First-principles data

compound & space group & functional & result & observed \\
\hline
ScFeCo5P4 & Amm2 & DFT-r2SCAN & magnetic moment 0.27 μB per atom & - \\
LaY3P4 & R-3m & r²SCAN+rVV10 & energy above competing phases 16 meV/atom; cohesive energy 5.78 eV/atom; states at Fermi level 0.08 per eV per atom & - \\
KHgBO3 & P2_1/m & DFT-PBEsol & density 5.30 g/cm³ & - \\
MoO2(OH)2·H2O & C2 & r²SCAN+D4, an upper bound & depth of the polar well 211.0 meV per atom & - \\
LaCrSe3 & Pnma & DFT-r2SCAN & spin polarisation of a current along its best direction 0.0 %; largest altermagnetic splitting 0.00 eV; mean altermagnetic splitting 0.000 eV; lead of the best altermagnetic order over the best other -1.6 meV per magnetic atom & - \\
BaSr2CdSi2O8 & P-3 & DFT-HSE06 & calculated band gap 5.61 eV & - \\
BaSi3P2S4 & P1 & r²SCAN+rVV10 & formation energy -0.89 eV per atom & - \\
ThB12 & Fm-3m & DFT-PBE & density 5.48 g/cm³; cohesive energy 6.51 eV/atom; states at Fermi level 0.13 per eV per atom & - \\
Na2PtC2 & P-3m1 & r²SCAN+rVV10 & shear modulus 26 GPa; Young's modulus 68 GPa & - \\
Ti5In3 & P4/mmm & DFT-r2SCAN & shear modulus 58 GPa; Young's modulus 148 GPa & - \\
CuAu-ordered Ga0.5Al0.5As & - & DFT-r2SCAN & calculated least direct gap 1.55 eV & - \\
chromium(III) oxyhydroxide & Pnma & r²SCAN+rVV10 & formation energy -1.98 eV per atom & Cr2O3(H2O) (phase not stated): formation enthalpy -360 kcal/mol (298 K) \\